Computed values

Compound & Space group & System & Theory & Remark & Result & experiment \\
\hline
Nb3W2Si3C & C2/m & (201) surface & r2SCAN+rVV10 & - & surface formation energy 2.76 J/m² & - \\
BiInSn6Te8 & Pm & interstitial H & r2SCAN meta-GGA & - & change in cell volume induced by one extra hydrogen atom 18.0 Å³; change in the cell's net magnetic moment due to a single hydrogen interstitial 0.00 μ_B & - \\
Co5Pt4Ga3 & No. 12 & - & r2SCAN meta-GGA & - & net magnetization 0.69 μB per atom & - \\
V2TeO7 & No. 19 & (100) surface & r2SCAN meta-GGA & perhaps lowered by a distortion & surface formation energy 0.26 J/m² & - \\
Lu2NiSi6 & C2/m & - & r2SCAN meta-GGA & - & E_f -0.56 eV atom⁻¹ & - \\
Zn3SeS2 & No. 119 & - & HSE06 hybrid DFT & - & calculated bandgap 2.94 eV & - \\
BiAs3O6 & No. 19 & - & a learned potential, on a structure that the potential relaxed and DFT didn't & - & volume after relaxation with a machine-learning interatomic potential instead of DFT 15.65 A^3/atom; formation energy from a machine-learning potential on its own relaxed structure without DFT relaxation -1.309 eV atom⁻¹; MLIP energy above competing phases (MLIP-relaxed structure, no DFT relaxation) 54 meV per atom & - \\
Rb3Ta3W13S32 & P-6 & - & r2SCAN+rVV10 & - & E_f -1.05 eV atom⁻¹ & - \\
Si2O(BO3)2 & No. 148 & (0001) surface & r2SCAN meta-GGA & - & ionization potential 8.22 eV & - \\
KGaGe & No. 129 & - & r2SCAN+rVV10 & - & shear modulus of elasticity 17 GPa; Young's modulus E 42 GPa & - \\
HfZrAu2 & No. 99 & (001) surface, slab: large & the study of adsorption in BEEF-vdW (on RPBE's structures) & - & BEEF-vdW ensemble uncertainty in the H adsorption energy 0.09 eV; σ(E_ads) of OH from the BEEF-vdW ensemble 0.18 eV; BEEF-vdW error estimate for the adsorption energy of H relative to that of OH 0.22 eV & - \\
K2GaAlO4 & No. 5 & - & r2SCAN meta-GGA & - & volume 17.9 A^3/atom & - \\
Ag8Cu8Al15ReS32 & P-4 & - & r2SCANh & - & volume 19.7 A^3/atom & - \\
Ba2Zn(BO3)2 & No. 166 & - & HSE06 hybrid DFT & - & calculated Eg^dir 5.66 eV; calculated fundamental gap including spin–orbit effects 5.66 eV & - \\
Pd6Cu4Au6B & No. 229 & - & r2SCAN meta-GGA & - & volume 14.8 A^3/atom & - \\
ZnMnF6 & No. 148 & - & r2SCAN+rVV10 & - & mass density 4.33 g cm⁻³; signed distance to the hull of all other phases (positive above) -78 meV per atom; cohesive energy Ec 4.00 eV atom⁻¹ & - \\
Mn2(SeO3)3(SeO4) & No. 147 & - & r2SCAN+U+rVV10 & - & net magnetization 0.00 μB per atom & - \\
Au2TiTe6 & No. 162 & - & r2SCAN+D4 & - & E_f -0.22 eV atom⁻¹ & - \\
CrIr2 & No. 71 & - & r2SCAN meta-GGA & - & E_f -0.15 eV atom⁻¹ & - \\
BeGaSiBN4 & No. 82 & (110) surface & r2SCAN meta-GGA & - & ionization potential 5.70 eV & - \\
LiBC & No. 109 & (101) surface & r2SCAN meta-GGA & - & surface formation energy 1.16 J/m² & - \\
InGaP2 & I-42d & - & r2SCAN meta-GGA & - & mass density 4.48 g cm⁻³; signed distance to the hull of all other phases (positive above) 22 meV per atom; cohesive energy Ec 3.43 eV atom⁻¹ & - \\
LiMgCd3InO6 & No. 43 & v_O defect & the study of a defect in HSE06 (with r2SCAN's lattice and size correction) & - & HSE06 energy separation between the deepest anion vacancy level and the nearer band edge 0.31 eV; HSE06 donor charge transition level below the conduction band minimum 0.20 eV & - \\
Nb6Si5 & No. 68 & (010) surface, slab: large & the study of adsorption in BEEF-vdW (on RPBE's structures) & - & BEEF-vdW ensemble uncertainty in the H adsorption energy 0.05 eV & - \\
PtAg & P-6m2 & - & DFT (PBEsol) & - & volume 15.7 A^3/atom & - \\
C4N4S3 & No. 60 & (100) surface & r2SCAN+rVV10 & - & surface formation energy 0.14 J/m² & - \\
Ta2Pd & No. 129 & - & r2SCAN meta-GGA & - & bulk elastic modulus 210 GPa & - \\
GaCrMo2O8 & No. 71 & - & HSE06 hybrid DFT & - & net magnetization 0.00 μB per atom & - \\
CsSeS & No. 14 & - & r2SCAN+rVV10 & - & calculated Eg^dir 0.92 eV & - \\
Ta48Ge15Sb & P1 & - & r2SCAN meta-GGA & - & E_f -0.26 eV atom⁻¹ & - \\
high quartz (SiO2) & - & (11-20) surface & r2SCAN meta-GGA & - & ionization potential 8.13 eV & SiO2 (amorphous): ionisation energy = 9.4 eV \\
Ag2ScAlHf2Se8 & P2221 & (110) surface & r2SCAN meta-GGA & - & surface formation energy 0.41 J/m² & - \\